First-principles data

According to r²SCAN+rVV10, the band of the O-H stretch of hydrogen-bonded OH bonded to two Hf (the lower in wavenumber of 2 such; one mode per cell) at the reacting site after the step O-H* + Si2Cl6 → O-Si(SiCl3)Cl2* + HCl (SiCl3 = trichlorosilyl) on HfO<sub>2</sub>(-111) (monoclinic, hydroxylated, terminal OH 2.3/nm², bridging OH 2.3/nm²) (1.3 nm² cell) (remark: such values missed their lab check in r2SCAN+rVV10; the product may have lower forms) has a harm. freq. of 3249 cm⁻¹ and a harmonic band position after H → D exchange of 2368 cm⁻¹.

According to r²SCAN+rVV10, the etch step *OH + *OH → *O + H2O(g) (H2O forming from OH and a neighbouring OH; once the site has reacted with 2 HF) on bare β-Ga2O3(010) (1.37 nm² cell) (remark: not checked against measurements; a higher saddle may lie on the way; the initial surface may have a lower form; the product is barely a minimum; the saddle covers only a later part of the step; the saddle covers only part of the step; the surface is metastable, as it has a lower form) has a transition-state energy relative to the adsorbed products of 0.01 eV.